Computed values

hexagonal BaMnCO$_3$F$_2$ in P6$_3$/m, #176, neutral Mn vacancy (V$_\text{Mn}$), 48-atom host supercell by r2SCAN => total spin magnetic moment of the cell 23 μ_B, highest spin magnetic moment among all atomic sites 4.183 μ_B
tetragonal Ru$_3$GeSi$_2$ in P4/mmm, #123, neutral antisite Ru on the Si sublattice (Ru$_\text{Si}$), 24-atom host supercell by PBEsol => electronic DOS in a window of about ±0.4 eV centered on the Fermi energy 0.340 states/eV per atom
Mg$_3$Y$_3$Zn$_2$Al, thin film exposing the (10$\bar{1}$0) face, slab thickness of about 13 Å, indexed in the ordered cell, Y atoms nearest the surface replaced with La by PBEsol => electronic DOS in a window of about ±0.2 eV centered on the Fermi energy 0.654 states/eV per atom
InAl4As3Sb2 in Imm2 by HSE12s => calculated minimum vertical band gap 1.567 eV